Simulation summary

Crystal	Method	Remark	Result
Pnma SrY₂O₄(001)/Fm-3m SrSe(100)	r²SCAN+rVV10 with HSE06 band edges	-	VBO (SrY₂O₄ − SrSe) -1.70 eV; CBO (SrY₂O₄ − SrSe) 0.66 eV
Fm-3m CdF2(111) on Cmcm InVO4(010)	r²SCAN+rVV10 with HSE06 band edges	-	VBO (CdF₂ − InVO₄) -1.24 eV; CBO (CdF₂ − InVO₄) -0.66 eV
R-3m CuAlO₂(01-12)/P-43n Ag₃PO₄(110)	r²SCAN+rVV10 with HSE06 band edges	-	VBO (CuAlO₂ − Ag₃PO₄) 0.59 eV; CBO (CuAlO₂ − Ag₃PO₄) 2.32 eV
Fm-3m BaF₂(110)/F-43m DyNiSb(110)	r²SCAN+rVV10 with HSE06 band edges	4f levels left out	VBO (BaF₂ − DyNiSb) -5.72 eV; CBO (BaF₂ − DyNiSb) 2.68 eV